According to PBEsol, the matlockite-type BaFI(100) surface (P4/nmm) (4.6 Å film) has a surface formation energy of 0.24 J m⁻².
According to PET-OMat-S (machine-learned potential), the (100) surface of Ti6Ni2N (C2/m) (20.1 Å film) has a surface formation energy of 2.18 J m⁻².